Simulation summary

Calculations on the reaction GeH2(g) + H* → GeH3* (insertion in a surface bond) at a surface Si atom on H/Si(001)-(2×1) (2.36 nm² slab cell) with HSE06-D3(BJ)//r²SCAN+rVV10 (remark: not checked against measurements) yield an activation energy from the adsorbed state of 0.29 eV, an apparent barrier referenced to separated reactants of -0.82 eV and an Ea,rev of 1.50 eV.

With HSE06 hybrid DFT, we obtain for a vacancy of Ga in InGaZnO4 (space group P2/m) (with its cations ordered, net spin 1 μB at charge -2 and 0 μB at charge -3) (remark: one charge is never the lowest (negative U); the same atoms are lower as another defect; such energies were too low in their lab check) a vertical emission energy for radiative capture of an electron by the defect in charge state -2 of 0.11 eV, a vertical defect-to-conduction-band transition energy, initial charge -3 of 2.18 eV, a vertical transition energy for radiative hole capture, initial charge state -3 of 0.84 eV and a vertical valence-band-to-defect transition energy, initial charge -2 of 2.91 eV.

With rev-vdW-DF2, we obtain for Pt_4/ZnO(10-10) (wurtzite, bare surface) (most stable configuration found, no reaction with the surface) (remark: the same calculation in r2SCAN+rVV10 missed its lab check; rests on an intact structure that is metastable against reacting with the surface; the flat form isn't level) an energy per atom to break the cluster up completely into isolated adatoms on the surface of 1.17 eV, an energy required to detach a single atom from the cluster onto the bare surface as an isolated adatom of 1.58 eV, a formation energy per atom relative to the bulk metal of 1.71 eV and a fragmentation energy into adsorbed clusters of 2 and 2 atoms of 2.61 eV.

Calculations on the gas-phase fragmentation of CaH⁺ to H⁺ and neutral Ca with ωB97M-V//ωB97X-D3(BJ) (remark: not checked against measurements) yield a dissociation energy D_0 of 9.59 eV.

With r2SCAN meta-GGA, we obtain for N on O's site in amorphous In-Ga-Zn oxide (In:Ga:Zn = 3:1:2) (remark: a learned potential made the glass; not checked against measurements, and a related check on crystals missed) a transition energy E(+1/-1), standard deviation over sites of 0.23 eV and a σ[ε(+1/-1) − EV] over sites of 0.26 eV.

Calculations on the gas-phase dissociative ionization e⁻ + SiMe2(SH) → SiMe2 + SH⁺ + 2 e⁻ with CCSD(T)//ωB97X-D3(BJ) (remark: not checked against measurements) yield an Eth (thermochemical, 0 K) of 13.15 eV.

With PBE0-D3(BJ)//ωB97X-D3(BJ), we obtain for the gas-phase silylation TiCpCl3 + Si2H6 → Ti(SiH3)CpCl2 + SiH3Cl (remark: not checked against measurements) an enthalpy of activation at 298 K (singlet pathway, from separated reactants) of 181.0 kJ mol⁻¹.

With PBE0-D3(BJ)//ωB97X-D3(BJ), we obtain for the gas-phase dissociation BiCl → Bi + Cl (remark: not checked against measurements) a D_0 of 3.14 eV.